The initial uptake of MoOCl4 after the inhibitor butylphosphonic acid (100 Pa; a full layer wherever it stays) on bare TiN(100) versus amorphous SiO2 with 4.1 OH per nm² (precursor at 10 Pa) was studied in transition-state theory on r2SCAN+rVV10 (no better than guessing on published processes) (remark: this method missed its lab check on sticking probabilities; first steps on ideal surfaces, not a film's selectivity; one patch of a glass that a learned potential made; the slab has a lower form; this approach missed its lab check on selectivity; uptake on SiO2 is rough; uptake on TiN(100) is rough), where its log10(rate on TiN(100) / rate on SiO2) at 400 °C equals -34.7 and its log10(rate on TiN(100) / rate on SiO2) at 550 °C equals -28.7.